Calculated properties

Ru(acac)(CO) adsorbed on Ru/Si-terminated CsCl-type RuSi(110), acac: acetylacetonate | optB88-vdW//rev-vdW-DF2 (remark: the same calculation in rev-vdW-DF2 missed its lab check) | E_f (vs. Ru(s), CH4(g), H2O(g), H2(g)): 5.84 eV
SiHF2 adsorbed on Si-terminated C49-TiSi2(021) (axes a < c < b) | optB88-vdW//rev-vdW-DF2 (remark: the same calculation in rev-vdW-DF2 missed its lab check) | E_f [HF(g)/SiH4(g)/H2(g) reference]: -3.26 eV